Computed values

1. Al6C3N2 in R-3m: HSE06 hybrid DFT theoretical energy gap 2.46 eV
2. NbTe4Br in C2/c: HSE06 hybrid DFT theoretical smallest direct gap 0.85 eV
3. SrRh2Ga2 in Fddd, (111) surface: r2SCAN meta-GGA specific surface energy 1.09 J/m2
4. orthorhombic yttrium orthoaluminate: PBE0 theoretical smallest direct gap 8.22 eV, ρ_calc 5.37 g/cm^3, E_compound − E_competing phases 6 meV per atom; vs lab value: density = 5.35 g/cm³ (orthorhombic perovskite)
5. Rh6ScP4 in P-6: r²SCAN+rVV10 total magnetic moment per atom 0.00 μB per atom
6. Ni2Dy6Ge in Immm, non-spin-polarized: r2SCAN meta-GGA ρ_calc 8.92 g/cm^3, density of states at the Fermi level 0.858 per eV per atom
7. C49 zirconium disilicide: anisotropic Eliashberg theory in r²SCAN T_c (anisotropic Eliashberg, r2SCAN, any SOC correction included) 0.0 K
8. PbMn2O6 in P-31m, temperature: 300, mass of: Pb, mass: 55.0: Boltzmann equation in r²SCAN+U, with Pb's mass set to 55 average phonon linewidth-to-frequency ratio at room temperature from the r2SCAN+U Boltzmann transport equation with the mass of one element modified 0.80 %, κ_C/(κ_P + κ_C) at room temperature (phonon BTE, r2SCAN+U, mass substitution on one element) 1.00 %, four-phonon scattering fraction for heat-carrying phonons at room temperature (BTE, r2SCAN+U, one element's mass changed) 3.0 %, phonon MFP at 50% κ_L accumulation at room temperature from the r2SCAN+U BTE with the atomic mass of one element modified 64.3 nm